Simulation summary

According to HISS, a near-interface V_O–F defect in the o-Hf$_{0.5}$Zr$_{0.5}$O$_2$(100)/a-SiO$_2$ stack (5.9 Å into the orthorhombic Hf0.5Zr0.5O2 from interface 1) (remark: one site in one model; shallow levels aren't counted) has a q$_{stable}$ at E$_F$ = E$_{VBM}$ of orthorhombic Hf$_{0.5}$Zr$_{0.5}$O$_2$ of 1 e and a favoured charge state with the Fermi level at the conduction band edge of orthorhombic Hf$_{0.5}$Zr$_{0.5}$O$_2$ of 0.00 e.